Task: estimate the DFT-HSE06 result for orthorhombic La$_{2}$Al$_{2}$Ge [Cmcm].
Answer: computed energy gap 0.00 eV

Q: What does sX-LDA give for a (001) slab of monoclinic KICl$_{2}$ (potassium dichloroiodate(I)) [C2/c] (4.3 Å thin film)?
A: The computed energy gap is 3.42 eV.

Task: estimate the DFT-HSE06 result for the trigonal Ga$_{3}$AlPAs$_{3}$ (11$\bar{2}$0) surface [P3m1] (9.9 Å thin film).
Answer: computed energy gap 2.02 eV

Q: What does HSE12s give for the monoclinic RbNaCdO$_{2}$ (001) surface [C2/c] (9.6 Å thin film)?
A: The computed energy gap is 2.63 eV.